First-principles data

crystal & system & theory & remark & nuclear quadrupole coupling constant C_Q of ⁷¹Ga [MHz] \\
\hline
amorphous InGaZnO4 of low density (5.24 g/cm³) & Ga atom (bonded to 4 O at 1.82 to 1.87 Å), defect-free, quenched sample 1 & HSE06 on r2SCAN geometries & such values missed their lab check; a learned potential made the glass & 13.3 \\